DFT results

Crystal  Symmetry  System  Method  Remark  Smallest-magnitude principal value of the ⁶⁹Ga hyperfine tensor [MHz]  ⁶⁹Ga principal hyperfine coupling constant (second largest in magnitude) [MHz]  ⁶⁹Ga A-tensor eigenvalue of largest magnitude [MHz]
wurtzite GaN  P63mc  interstitial Co, charge +1, spin 1, about C3v symmetry, nucleus: Ga with 4 N at 1.86 to 2.06 Å and 1 Co at 2.26 Å, 2.26 Å from the atom with the most spin, mean of 3 alike  DFT-HSE06  the isotropic part lacks core polarization  -24.2  -27.5  -27.5
zinc-blende GaP  F-43m, cubic  missing phosphorus atom, charge 0, spin 1/2, about Cs symmetry, nucleus: Ga with 3 P at 2.35 to 2.41 Å, with the most spin, mean of 2 alike  DFT-HSE06  this charge is never the stable one; the isotropic part lacks core polarization  592  598  693